DFT results

1. AuCu$_{2}$Sn$_{3}$ (space group No. 2), neutral $\mathrm{V_{Cu}}$ defect (site 1 of 3), 24-atom cell: DFT (PBEsol) electronic density of states near the Fermi level (within about 0.4 eV) 0.361 states/eV per atom
2. GeSi$_{2}$ (space group No. 15): HSE06@PBE calculated E$_{g}$ (direct) 1.038 eV